Relaxed structures from a DFT study of the reaction CO2* → CO* + O* on Si-terminated Mo3Si(110) precovered with 17.0 O per nm²

They can include metastable forms and reference structures, such as a clean host or a free molecule. Learned potentials proposed many of the starting structures, and made any amorphous part.

A slab (Mo48O23Si24), relaxed in rev-vdW-DF2 with the first 32 atoms held:
95
Lattice="11.9807 0 0 -3.9936 11.2955 0 0 0 25" pbc="T T F"
Si 5.99 0 6
Si 9.984 1.412 6
Si 1.997 2.824 6
Si 5.99 4.236 6
Si -1.997 5.648 6
Si 1.997 7.06 6
Si 5.99 8.472 6
Si -1.997 9.884 6
Mo 0.499 0.706 6.865
Mo 3.494 0.706 6.865
Mo -0.499 3.53 6.865
Mo 8.486 3.53 6.865
Mo 4.493 6.354 6.865
Mo 7.488 6.354 6.865
Mo 0.499 9.178 6.865
Mo 3.494 9.178 6.865
Mo 7.987 0.706 7.729
Mo 5.99 2.118 7.729
Mo 3.994 3.53 7.729
Mo 1.997 4.942 7.729
Mo 0 6.354 7.729
Mo -1.997 7.766 7.729
Mo 7.987 9.178 7.729
Mo 5.99 10.589 7.729
Mo 1.498 2.118 8.594
Mo 10.483 2.118 8.594
Mo 6.489 4.942 8.594
Mo 9.485 4.942 8.594
Mo 2.496 7.766 8.594
Mo 5.491 7.766 8.594
Mo -1.498 10.589 8.594
Mo 1.498 10.589 8.594
Si 8.039 2.797 9.423
Si -0.01 4.29 9.448
Si 3.961 5.603 9.381
Si 7.961 7.048 9.418
Si 8.001 11.232 9.389
Si 4.02 1.395 9.478
Si 0.011 8.554 9.509
Si 3.991 9.936 9.472
Mo 2.498 3.591 10.344
Mo 1.449 6.357 10.319
Mo -2.551 9.099 10.349
Mo 9.467 0.634 10.418
Mo 6.55 0.773 10.444
Mo 5.441 3.501 10.389
Mo -1.421 6.404 10.355
Mo 6.502 9.213 10.413
Mo -0.01 2.132 10.932
Mo 8.144 4.97 11.034
Mo 5.888 6.286 11.02
Mo 3.944 7.711 10.959
Mo 1.968 0.725 11.249
Mo 10.079 3.582 11.281
Mo 2.028 9.194 11.346
Mo -0.033 10.653 11.43
O 10.83 0.741 12.024
O 6.523 4.214 12.045
Mo 3.523 5.001 12.035
Mo 8.218 7.563 12.025
Mo 4.175 2.242 12.101
Mo 7.441 2.447 12.124
Mo 0.747 4.805 12.138
Mo -0.412 7.834 12.161
Mo 4.529 10.215 12.158
Mo 7.066 10.001 12.712
O -3.086 10.984 12.824
O 6.404 6.833 12.855
Si -2.349 9.5 12.937
Si 6.224 0.389 13.029
Si -1.794 5.91 13.033
O 2.396 1.595 13.107
O 9.3 2.591 13.051
O -1.117 4.432 13.059
O 8.565 5.724 13.068
O 1.318 8.268 13.115
O 4.598 0.445 13.173
Si 2.674 7.338 13.162
O -0.76 9.666 13.223
Si 0.9 2.316 13.343
O 2.802 10.183 13.286
O 2.144 5.818 13.411
Si 10.242 1.348 13.524
O 4.376 3.927 13.576
O 5.692 8.957 13.728
O 6.977 1.6 13.846
O 1.251 3.791 13.828
O 8.426 8.733 13.823
O -1.025 7.008 13.938
O 5.485 11.29 13.902
Si 5.33 7.36 14.023
O -0.342 1.701 14.295
O 3.73 7.613 14.367
Si 5.265 4.373 14.998
O 5.551 6.04 15.01
